HfMnPd14 (space group #123), neutral Va_Pd center (site 2 of 5), 32 atoms per supercell, pure elements as reference
functional: PET-OMat-S (machine-learned potential)
formation energy: 1.0 eV

Ag3In4Sn (space group #156), neutral Sn_Ag center (site 1 of 3), 32 atoms per supercell, pure elements as reference
functional: PET-OMat-S (machine-learned potential)
formation energy: -0.1 eV